r2SCAN+SOC gives C5 Nb4 V1(110) (C2/m, no. 12) (d_slab = 11.8 Å) a calculated energy band gap of 0.00 eV. DFT-LDA predicts that a thin (010)-oriented layer of C1 Ge9 (about 8 Å thick, with silicon in place of the outermost germanium) has a CBM depth below vacuum of 4.76 eV. GGA-PBEsol gives N substituting for O (site 6 of 6) in Sr2H3B5O11 (C2) (1 in 22) a calculated largest spacing between adjacent energy levels near the Fermi level of 3.971 eV and a calculated HOMO-LUMO energy gap ΔE_HL of 0.910 eV. GGA-PBEsol gives a Lu-for-Cr substitution in AlB2-type CrB2 (P6/mmm, no. 191) (1/8 substitution) (remark: doubtful) an electronic density of states near the Fermi level (within about 0.4 eV) of 0.603 states/eV per atom, a spin polarization near the Fermi level of 31.73 %, a cell spin magnetic moment of 5.748 μ_B and a largest on-site spin moment of 1.077 μ_B. GGA-PBEsol gives Nb substituting for Au in Au (Fm-3m) (1 in 27) an electronic density of states near the Fermi level (within about 0.4 eV) of 0.487 states/eV per atom. GGA-PBEsol predicts that a neutral Rh vacancy in Sc2RhZn (Fm-3m) (32-atom cell) has an electronic density of states near the Fermi level (within about 0.4 eV) of 0.669 states/eV per atom. r²SCAN predicts that a Pb-for-Sb substitution in Ga1 Sb3 Te4 Y8 (R-3m, no. 166) (1/6 substitution) has a lattice parameter a of 8.733 Å, a length of lattice vector c of 21.47 Å, a mean dopant–neighbour distance over the 6 closest atoms of 3.040 Å and a ΔV_atom/V_atom of 0.450 %. rigid-ion Morse (force field) predicts that the (11-20) surface of delafossite ScCuO2 (R-3m) (4.8 Å film) has a surface formation energy of 1.23 J m-2. rev-vdW-DF2 gives Sc substituting for Au in L12 AuCu3 (Pm-3m) (1 in 8) an electronic density of states near the Fermi level (within about 0.4 eV) of 0.315 states/eV per atom. GGA-PBEsol gives a Zr-for-Sc substitution in Ir1 Rh6 Sc1 (Fm-3m, no. 225) (1/4 substitution) an electronic density of states near the Fermi level (within about 0.4 eV) of 0.910 states/eV per atom. r²SCAN predicts that a Sb-for-As substitution in As1 Pb3 Zr5 (P6_3/mcm, no. 193) (1/4 substitution) has an electronic density of states near the Fermi level (within about 0.4 eV) of 0.485 states/eV per atom. GGA-PBEsol gives a Cl-for-F substitution (site 1 of 6) in Ag1 F6 Pd1 (P-1, no. 2) (1/36 substitution) (remark: doubtful: the average over energy may be far from the value at the Fermi level itself, and can even change the other way) an electronic density of states near the Fermi level (within about 0.4 eV) of 0.587 states/eV per atom.